Simulation summary

Formula; Symmetry; Theory; Remark; Result
Ru2SrS5; I4/mcm; DFT-r2SCAN; -; magnetic moment 0.0 μB per atom
AgCo2Ti5C5; Pmma; DFT-PBEsol; the magnetic order is undecided; "largest atomic moment 1.28 μB; magnetisation 0.24 T; size of the spin polarisation at Fermi level 40 %; lead of parallel spins over the best other order -1 meV per magnetic atom"
Ti2S3 (titanium(III) sulfide); C2/m; r2SCAN+rVV10; the magnetic order is undecided; "largest atomic moment 0.10 μB; magnetisation 0.01 T; size of the spin polarisation at Fermi level 6 %; lead of parallel spins over the best other order 0.8 meV per magnetic atom"
Ti2GeO2; P63/mmc; DFT-r2SCAN; -; formation energy -2.1 eV per atom
ordered Sc0.4Ga0.6N; P2/m; DFT-r2SCAN; -; volume 11 Å³ per atom
Sb2B3N3TeI; R32; r2SCAN+rVV10; -; formation energy -0.9 eV per atom
LaInGa2O6; C2/c; DFT-r2SCAN; -; volume 13 Å³ per atom
Sc3LaSi3; P-1; DFT-r2SCAN; -; volume 21 Å³ per atom
W2CuO6; Pmma; DFT-r2SCAN; -; "density 7.24 g/cm³; energy above competing phases 42 meV/atom; cohesive energy 6.11 eV/atom; states at Fermi level 0.11 per eV per atom"
ordered Ba1.5Sr0.5YSbO6; R3; DFT-HSE06; -; "density 6.30 g/cm³; energy above competing phases 9 meV/atom"
BiMg3O5; P-1; r2SCAN+rVV10; -; calculated least direct gap 0.85 eV
Pd3Co2Fe; P-3m1; DFT-r2SCAN; -; "largest atomic moment 3.33 μB; magnetisation 1.17 T; size of the spin polarisation at Fermi level 54 %; lead of parallel spins over the best other order 31 meV per magnetic atom"